DFT results

formula & case & theory & remark & result \\
\hline
V_O near the HfO₂/GaAs(001) interface (Ga-terminated GaAs) & 3.5 Å into the amorphous HfO2 from interface 2, the lower cation-terminated (001) face of GaAs against HfO2, at a site bonded to 2 Hf & HISS & one site in one model; one charge is only metastable; includes a wider rearrangement of the stack; the defect moves or rebonds away from this site; a lower structure may be missing; the same calculation in HSE06 missed its lab check & thermodynamic charge-state transition energy (+2/+1) from the valence band top of GaAs 2.63 eV; thermodynamic charge-state transition energy (+2/0) from the valence band top of GaAs 2.41 eV \\
interstitial O near the Al₂O₃/GaAs(001) interface, the GaAs being Ga-terminated & 0.5 Å into the GaAs from interface 2, the lower cation-terminated (001) face of GaAs against Al2O3, bonded to 1 As + 1 Ga at charge 0, bonded to 1 Al + 2 Ga at charge -2 & hybrid DFT (HSE06) & one site in one model; its depth differs with its charge; this method missed its lab check & thermodynamic charge-state transition energy (0/-2) from the valence band top of GaAs 1.05 eV; trap depth below the GaAs conduction band edge, 0/-2 transition 0.20 eV; Et − Ev (0/-2), a-Al₂O₃ 3.82 eV; (0/-2) charge transition level below the CBM of amorphous Al₂O₃ 1.62 eV \\
H interstitial near where pseudomorphic In₀.₅Ga₀.₅P meets the (001) face of GaAs & 5.3 Å deep on the In₀.₅Ga₀.₅P side of interface 1, q = +1 bonds to 1 P, q = -1 bonds to 1 Ga & TASK & one site in one model; a metastable level in HSE06; its depth differs with its charge; the same calculation in HSE06 missed its lab check & thermodynamic charge-state transition energy (+1/0) from the valence band top of GaAs 1.20 eV; thermodynamic charge-state transition energy (0/-1) from the valence band top of GaAs 0.38 eV \\